First-principles data

With transition-state theory on r2SCAN+rVV10 (no better than guessing on published processes), we obtain for the initial uptake of tricarbonyl(cycloheptatriene)molybdenum after the inhibitor acetic acid (100 Pa; a layer with a one-molecule gap in each cell wherever it stays) on pristine W(110) compared with an amorphous Si3N4 surface carrying 4.3 NH2 and 4.3 NH groups per nm² (P_prec = 10 Pa) (remark: this method missed its lab check on sticking probabilities; first steps on ideal surfaces, not a film's selectivity; one patch of a glass that a learned potential made; the slab has a lower form; this approach missed its lab check on selectivity; uptake on Si3N4 is rough; uptake on W(110) is rough) a decadic logarithm of the uptake rate ratio r(W(110))/r(Si3N4) at 150 °C of -7.8, a decadic logarithm of the uptake rate ratio r(W(110))/r(Si3N4) at 250 °C of -7.0 and a decadic logarithm of the uptake rate ratio r(W(110))/r(Si3N4) at 350 °C of -6.3.